First-principles data

## Fe4AgAl5 (P4/mmm)
r2SCAN meta-GGA results
Fe 3d PDOS at E_F (states/eV/Fe atom): 0.72
Ag 4d PDOS at E_F (states/eV/Ag atom): 0.041
Al 3p PDOS at E_F (states/eV/Al atom): 0.14

## V2CoPt3 (Cmmm)
r2SCAN meta-GGA results
V 3d PDOS at E_F (states/eV/V atom): 1.03
Co 3d PDOS at E_F (states/eV/Co atom): 0.99
Pt 5d PDOS at E_F (states/eV/Pt atom): 0.28